Crystal  System  Functional  Remark  Magnetic moment within the H2O's atomic spheres (at 16.3 fs) [μB]  Magnetic moment within the H2O's atomic spheres (at 32.8 fs) [μB]  Magnetic moment within the H2O's atomic spheres (at 50.8 fs) [μB]  Magnetic moment within the H2O's atomic spheres (at 70.3 fs) [μB]  Magnetic moment within the H2O's atomic spheres (at 92.8 fs) [μB]  Magnetic moment within the H2O's atomic spheres (at 118.3 fs) [μB]
rearranged form of amorphous SiO2 with OH, then modified (added HF: 4.1 per nm²)  recoil ejection of H2O from the surface, kick along the outward normal to the group H2O as a whole, which has no covalent bonds to the surface and whose H is outermost, 1.45 nm² cell at 0 K, one trajectory after a recoil of 1.048 eV  r²SCAN molecular dynamics  may be off, as the trajectory didn't conserve energy well; a learned potential made the glass  0.00  0.00  0.00  0.00  0.00  0.00